Calculated properties

At the r2SCAN level, Ca3MgAu3 (Cmcm) shows a reflectance at 450 nm of 66 %, a reflectance at 550 nm of 65 %, a reflectance at 633 nm of 69 % and a reflectance at 650 nm of 70 %.
At the r2SCAN level, Mg2WRh5B2 (P4/mbm) shows a reflectance at 450 nm of 50 %, a reflectance at 550 nm of 46 %, a reflectance at 633 nm of 47 % and a reflectance at 650 nm of 48 %.
At the r2SCAN level, Zr2IrCu (Fm-3m) shows a reflectance at 450 nm of 29 %, a reflectance at 550 nm of 39 %, a reflectance at 633 nm of 56 % and a reflectance at 650 nm of 60 %.
According to r2SCAN, AgZn2Al3 (Cmc21) has a reflectance at 450 nm of 77 %, a reflectance at 550 nm of 73 %, a reflectance at 633 nm of 71 % and a reflectance at 650 nm of 71 %.
According to r2SCAN, TbAu3Al7 (R-3c) has a reflectance at 450 nm of 57 %, a reflectance at 550 nm of 58 %, a reflectance at 633 nm of 59 % and a reflectance at 650 nm of 58 %.
At the r2SCAN level, Y3Rh7P2 (Cmmm) shows a reflectance at 450 nm of 55 %, a reflectance at 550 nm of 58 %, a reflectance at 633 nm of 59 % and a reflectance at 650 nm of 59 %.
According to r2SCAN, Ti8Bi (I4/mmm) has a reflectance at 450 nm of 50 %, a reflectance at 550 nm of 49 %, a reflectance at 633 nm of 56 % and a reflectance at 650 nm of 58 %.
According to r2SCAN, Ti4MnPd (P4/mmm) has a reflectance at 450 nm of 50 %, a reflectance at 550 nm of 55 %, a reflectance at 633 nm of 57 % and a reflectance at 650 nm of 58 %.
According to r2SCAN, Tb3Tl5 (Cmcm) has a reflectance at 450 nm of 57 %, a reflectance at 550 nm of 58 %, a reflectance at 633 nm of 61 % and a reflectance at 650 nm of 61 %.
At the r2SCAN level, tetragonal Pt3Al (P4/mbm) shows a reflectance at 450 nm of 64 %, a reflectance at 550 nm of 58 %, a reflectance at 633 nm of 59 % and a reflectance at 650 nm of 59 %.
At the r2SCAN level, Zr4InGeC2 (P-6m2) shows a reflectance at 450 nm of 44 %, a reflectance at 550 nm of 50 %, a reflectance at 633 nm of 52 % and a reflectance at 650 nm of 52 %.
At the r2SCAN level, BaPd2Al (P63/mmc) shows a reflectance at 450 nm of 44 %, a reflectance at 550 nm of 45 %, a reflectance at 633 nm of 54 % and a reflectance at 650 nm of 58 %.